{"compound": "N2H4 on C2H5/Ru(0001) at a precoverage of 5.9 C2H5/nm²", "system": "1.02 nm² surface supercell", "method": "rev-vdW-DF2", "shortest bond from adsorbate N to surface Ru [Å]": 2.17, "N-H bond length within the adsorbate [Å]": 1.03, "N-N bond length within the adsorbate [Å]": 1.47}